Compound & Functional & Remark & Density [g/cm^3] & Young modulus [GPa] & Mean coordination & Mean nearest-neighbour bond distance [Å] & E$_{form}$ [eV/atom] \\
\hline
amorphous Ge31Si19Te36S14 & r2SCAN+rVV10 & a learned potential made the glass & 4.370 & 28.3 & 2.99 & 2.513 & -0.0518 \\